Relaxed structures from a DFT study of one Cd atom on free-standing monolayer 1T-PtSe2 with one Pt vacancy

They can include metastable forms and reference structures, such as a clean host or a free molecule. Learned potentials proposed many of the starting structures, and made any amorphous part.

A slab (CdPt15Se32), relaxed in r2SCAN+rVV10:
48
Lattice="14.737 0 0 -7.3685 12.7626 0 0 0 17" pbc="T T F"
Se 1.924 1.063 6.12
Se 12.819 1.063 6.12
Se 5.565 1.054 6.167
Se 9.179 1.054 6.166
Se 0.004 4.221 6.172
Se 3.685 4.218 6.208
Se 7.372 4.167 6.174
Se 11.06 4.219 6.207
Se -1.849 7.412 6.188
Se 1.856 7.412 6.188
Se -3.772 10.578 6.234
Se 0.003 10.597 6.194
Se 3.779 10.578 6.234
Se 5.553 7.493 6.276
Se 9.191 7.493 6.277
Se 7.372 12.599 7.44
Pt 1.84 3.141 7.51
Pt 12.904 3.142 7.51
Pt 5.531 3.155 7.528
Pt 9.214 3.155 7.527
Pt 3.688 6.348 7.535
Pt 7.372 6.338 7.537
Pt 11.057 6.348 7.535
Pt 0.004 6.35 7.503
Pt -1.866 9.539 7.513
Pt 1.873 9.539 7.512
Pt -3.674 12.732 7.501
Pt 0.004 12.724 7.522
Pt 3.681 12.732 7.501
Pt 5.547 9.527 7.681
Pt 9.198 9.528 7.682
Se 0.003 2.035 8.791
Se 3.691 2.089 8.842
Se 7.372 2.088 8.847
Se 11.053 2.089 8.842
Se -1.82 5.264 8.836
Se 1.827 5.265 8.836
Se 0.004 8.468 8.84
Se -1.859 11.668 8.83
Se 1.866 11.668 8.83
Se 5.531 5.274 8.855
Se 9.213 5.274 8.855
Se -3.593 8.434 8.911
Se 3.6 8.434 8.91
Se 7.372 8.45 8.948
Se -5.423 11.626 8.986
Se 5.431 11.626 8.985
Cd 7.372 10.616 10.88

A slab (CdPt15Se32), relaxed in r2SCAN+rVV10:
48
Lattice="14.737 0 0 -7.3685 12.7626 0 0 0 17" pbc="T T F"
Cd 7.374 10.506 6.969
Se 1.94 1.138 7.18
Se 12.804 1.139 7.181
Se -3.672 10.587 7.236
Se 3.681 10.587 7.236
Se 5.517 1.027 7.255
Se 9.227 1.028 7.256
Se 0.003 4.241 7.291
Se 3.682 4.209 7.27
Se 7.372 4.2 7.262
Se 11.063 4.208 7.272
Se -1.834 7.402 7.282
Se 1.841 7.402 7.281
Se 5.515 7.383 7.257
Se 9.23 7.382 7.258
Se 0.004 10.6 7.255
Se 7.371 12.725 8.474
Pt 5.528 3.147 8.592
Pt 9.216 3.147 8.593
Pt -1.836 3.18 8.623
Pt 1.843 3.18 8.621
Pt 3.677 6.335 8.609
Pt 7.372 6.331 8.58
Pt 11.067 6.335 8.61
Pt 0.004 6.357 8.624
Pt -5.478 9.486 8.557
Pt -1.837 9.533 8.593
Pt 1.845 9.533 8.593
Pt 5.487 9.487 8.557
Pt -3.688 12.725 8.563
Pt 0.004 12.725 8.583
Pt 3.695 12.726 8.564
Se 7.372 8.488 9.85
Se 3.686 2.079 9.921
Se 7.372 2.083 9.914
Se 11.057 2.079 9.923
Se 5.532 5.275 9.918
Se 9.212 5.276 9.919
Se 0.004 8.489 9.936
Se -5.452 11.563 9.917
Se 5.458 11.563 9.918
Se -1.868 11.668 9.899
Se 1.875 11.668 9.899
Se 0.004 2.271 10.031
Se -1.828 5.283 9.956
Se 1.835 5.282 9.955
Se -3.564 8.415 10.005
Se 3.571 8.414 10.005

A slab (CdPt15Se32), relaxed in r2SCAN+rVV10:
48
Lattice="14.737 0 0 -7.3685 12.7626 0 0 0 17" pbc="T T F"
Se 1.998 1.118 6.939
Se 12.735 1.118 6.939
Se 5.488 1.034 7.048
Se 9.245 1.034 7.048
Se 3.685 4.195 7.049
Se 11.048 4.195 7.049
Se -0.002 4.225 7.068
Se 7.366 4.222 7.082
Se -1.844 7.415 7.067
Se 1.84 7.415 7.067
Se 5.562 7.474 7.128
Se 9.171 7.474 7.128
Se -3.753 10.579 7.115
Se -0.002 10.59 7.054
Se 3.749 10.579 7.115
Se 7.366 12.497 7.051
Pt 1.831 3.161 8.408
Pt 5.521 3.152 8.4
Pt 9.211 3.152 8.4
Pt 12.902 3.161 8.408
Pt 3.677 6.34 8.389
Pt 7.366 6.349 8.439
Pt 11.056 6.34 8.389
Pt -0.002 6.351 8.394
Pt -1.862 9.533 8.397
Pt 1.858 9.533 8.397
Pt -3.693 12.716 8.43
Pt -0.002 12.72 8.367
Pt 3.689 12.716 8.43
Pt 5.5 9.492 8.542
Pt 9.233 9.491 8.542
Se 3.675 2.096 9.74
Se 7.366 2.081 9.71
Se 11.058 2.096 9.74
Se -1.846 5.272 9.707
Se 1.842 5.272 9.707
Se 5.51 5.274 9.731
Se 9.223 5.274 9.731
Se -0.002 8.469 9.735
Se -1.839 11.679 9.695
Se 1.835 11.679 9.695
Se -3.554 8.379 9.8
Se 3.55 8.379 9.8
Se 7.366 8.474 9.788
Cd 7.366 12.646 9.812
Se -0.002 2.472 9.976
Se -5.125 11.429 10.061
Se 5.121 11.429 10.061
